Simulation summary

| Formula | Symmetry | Method | Distance to the next valence band [eV] |
|---|---|---|---|
| PbErCuS₃ | Cmcm | DFT-r2SCAN | 0.00 |
| ScSnF5 | Immm | DFT-r2SCAN | 2.87 |
| K₃Pr₃ZrS₈ | R3̄m | r²SCAN+rVV10 | 0.00 |
| Cs3TaS4 | Pnma | r²SCAN+rVV10 | 0.00 |
| SrCa2F6 | I4/mmm | DFT-r2SCAN | 0.00 |
| LiCu₂SbS₄ | I4̄2m | DFT-r2SCAN | 0.00 |
| KCeGaS₄ | P2₁/m | r²SCAN+rVV10 | 0.48 |
| Rb2RaCd2O4 | C2/m | DFT-r2SCAN | 0.01 |
| C₉H₇BrCl₃N₃ | P2₁ | r²SCAN+rVV10 | 0.13 |
| C₁₆H₁₂BrN | C2 | r²SCAN+rVV10 | 0.01 |
| C₂₂H₂₄CdCl₂N₈O₂S₂ | P1̄ | r²SCAN+rVV10 | 0.00 |
| Cs₂KLaF₆ | P2₁/c | DFT-r2SCAN | 0.00 |
| TlSc(CO₃)₂ | C2/c | DFT-r2SCAN | 0.02 |
| BiCuGe2S6 | C2/c | DFT-r2SCAN | 0.24 |
| C₂H₉N₅O₇ | P1̄ | r²SCAN+rVV10 | 0.06 |
| Sc2In4O9 | P-3c1 | DFT-r2SCAN | 0.00 |